Computed values

- amorphous InGaZnO4 generated with a cooling rate of 3 K/ps, Ga atom (with a share of the trapped electrons; neighbours O at 1.88, 1.89 and 1.92 Å; nearest metal Ga at 2.60 Å; 1.68 Å from the defect) at an O vacancy holding one H (charge -1; as H on metal; the missing O was bonded to 1 In, 1 Ga and 2 Zn; nearest metals Ga at 1.2 Å, Ga at 1.7 Å, Ga at 2.8 Å, Zn at 3.0 Å and In at 3.3 Å): r²SCAN ΔSCF (remark: not checked against measurements; a learned potential made the glass; it may ionize in a larger cell; metals trap two of the electrons, and in HSE06 such forms are almost never as stable as charge +1; without the cell's charged background, about 0.2 eV higher per unit of positive charge) ΔBE(Ga 2p) relative to the Ga mean in the defect-free film -0.95 eV